Computed values

r2SCAN+rVV10 run on SiO2 (amorphous, dried, strained and exposed Si sites, 1.4 free OH/nm²), loss peak (mostly the O-H stretch of OH bonded to Si) in the infrared difference spectrum (after less before, reacting groups only, field normal to the surface, 20 cm-1 line width) of the step O-H* + SiMe3(NMe2) → O-SiMe3* + HNMe2, cell area 1.5 nm² (remark: such values missed their lab check in r2SCAN+rVV10; one small patch, and a learned potential made the glass; the product may have lower forms) finished: harmonic vibrational wavenumber ν̃ = 3845 1/cm
r2SCAN+rVV10 run on Si(110) slab with H atoms on the remaining surface sites, band of the rock of SiH2 bonded to C and Si (mixed with the motion of the slab's own bonds; one mode per cell) at the reacting site before the step SiH2CH3* → SiH* + CH4(g) (at two bonded surface atoms (Si-SiH2CH3 and Si-H)), cell area 1.3 nm² (remark: less sure, as it couples to atoms that were held) finished: harmonic vibrational wavenumber ν̃ = 444 1/cm, harmonic freq. (deuterated, H → D) = 374 1/cm